DFT results

We ran TPSS on Sc₂InAl₃N₆ (Cm) (-4.5% biaxial strain parallel to (001), zero out-of-plane strain) and found that its computed band gap is 1.63 eV.

We ran SCAN on WMoTe₄ (Cm) and found that its computed band gap is 0.98 eV.

When Ge2Al2Te5 (P-3m1) is calculated with DFT-HSE06, the computed band gap is 0.00 eV.

We ran LAK on CoIrSi₄ (P4/mmm) (in the CoNiSi₄ lattice) and found that its computed band gap is 0.00 eV.

We ran DFT-HSE06 on a sheet of Sb2S3 and found that its computed band gap is 1.14 eV.

We ran DFT-PBE on Nb₂O₅ (Pbam) and found that its computed band gap is 2.49 eV. In experiments on Nb2O5 (phase not stated), the band gap is 3.48 eV.

When a sheet of Ga2TeSe (-1% uniaxial strain along a shortest lattice vector) is calculated with HSE06@PBE, the computed band gap is 1.79 eV.

We ran DFT-PBE on Cu₂NiSe₃ (P6̄m2) (at p = 1.5 GPa) and found that its computed band gap is 0.00 eV.

We ran DFT-r2SCAN on B2 TiZn (Pm-3m) (started as Pmma) and found that its computed band gap is 0.00 eV.

When Sr₂SnS₄ (Ama2) (+2% [100] uniaxial strain, lateral dimensions fixed) is calculated with HSE06@PBE, the computed band gap is 3.50 eV.

We ran DFT-PBE on Li3As (Fm-3m) and found that its computed band gap is 1.17 eV.

We ran DFT-PBEsol on HfZr3O8 (I-42m) and found that its computed band gap is 4.02 eV.